Within LAK on r2SCAN geometries, anatase TiO2 (I41/amd) with Cl on 3.12% of the O sites (1.8×10²¹ cm⁻³) (periodic array of neutral dopants, at the undoped r2SCAN lattice, site symmetry m, no spin-orbit coupling) (remark: the same calculation in HSE06 missed its lab check; the Fermi level is uncertain) is found to have a Fermi energy measured from the top of the valence band of 3.349 eV. Sb-site-doped InSb (F-43m) with 4.5×10²⁰ Te atoms per cm³ (3.12% of that sublattice) (periodically repeated neutral impurity, at the pure host's r2SCAN+rVV10 lattice constants, SOC not included) was studied in HSE06 on r2SCAN geometries (remark: this method missed its lab check; the sampled k-points may miss some valleys), where its Fermi energy measured from the top of the valence band equals 1.285 eV, its increase in the optical gap ΔEg,opt equals 1.035 eV, its m*e,opt equals 0.180 m_0 and its unscreened plasma energy ħω_p equals 1.86 eV. InN:Si (P63mc, [Si] = 2.0×10²¹ cm⁻³, 6.25% of In sites) (periodically repeated neutral dopants, lattice constants fixed at the undoped r2SCAN values, no SOC) was studied in DFT (r2SCAN) (remark: the same calculation in HSE06 missed its lab check), where its Fermi energy measured from the top of the valence band equals 1.941 eV, its increase in the optical gap ΔEg,opt equals 2.140 eV, its m*e,opt equals 0.623 m_0 and its unscreened plasma energy ħω_p equals 2.11 eV. heavily phosphorus-doped Si3Ge (P-4m2, doping concentration 3.8 × 10²⁰ cm⁻³, 1.04% of the Si sublattice) (ordered-alloy host, neutral dopant superlattice, 4 Si nearest neighbors, lattice fixed at the undoped r2SCAN value, -42m site, without SOC) was studied in HSE06 on r2SCAN geometries (remark: this method missed its lab check; another form is close in energy, and other methods may prefer it; the sampled k-points may miss some valleys), where its Fermi energy measured from the top of the valence band equals 1.194 eV, its m*e,opt equals 0.417 m_0 and its unscreened plasma energy ħω_p equals 1.12 eV. Al-doped wurtzite CdS (P6₃mc) with Al on 2.78% of the Cd sites (5.5×10²⁰ cm⁻³) (periodically repeated neutral impurity, at the pure host's r2SCAN+rVV10 lattice constants, SOC not included) was studied in TASK on r2SCAN geometries (remark: the same calculation in HSE06 missed its lab check), where its Fermi energy measured from the top of the valence band equals 3.553 eV, its increase in the optical gap ΔEg,opt equals 0.914 eV, its m*e,opt equals 0.400 m_0 and its unscreened plasma energy ħω_p equals 1.38 eV. Within TASK on r2SCAN geometries, MgZnO2 (Pmc21) with Al on 6.25% of the Zn sites (1.3×10²¹ cm⁻³) (ordered alloy, periodic array of neutral dopants, at the undoped r2SCAN lattice, no spin-orbit coupling) (remark: the same calculation in HSE06 missed its lab check) is found to have a Fermi energy measured from the top of the valence band of 4.727 eV, an increase in the optical gap ΔEg,opt of 0.960 eV, a m*e,opt of 0.515 m_0 and an unscreened plasma energy ħω_p of 1.88 eV. Within DFT (r2SCAN), Zn2SnO4 (P4122) with Ce on 6.25% of the Zn sites (1.5×10²¹ cm⁻³) (periodic array of neutral dopants, site beside 4 O, at the undoped r2SCAN lattice, site symmetry 2, no spin-orbit coupling) (remark: the same calculation in HSE06 missed its lab check) is found to have a Fermi energy measured from the top of the valence band of 3.464 eV, an increase in the optical gap ΔEg,opt of 1.452 eV, a m*e,opt of 0.483 m_0 and an unscreened plasma energy ħω_p of 2.10 eV. Within HSE06 on r2SCAN geometries, cubic BN (F-43m) with S on 3.12% of the N sites (2.7×10²¹ cm⁻³) (periodic array of neutral dopants, at the undoped r2SCAN lattice, no spin-orbit coupling) (remark: this method missed its lab check) is found to have a Fermi energy measured from the top of the valence band of 6.184 eV, a m*e,opt of 0.435 m_0 and an unscreened plasma energy ħω_p of 2.90 eV.